hybrid DFT (HSE06) gives ScLiTe₂ in Imm2 (remark: doubtful: it includes the strain energy of another functional's geometry) a relative energy E_rel (reference: P3̄m1 ordering) of 41.35 meV per atom.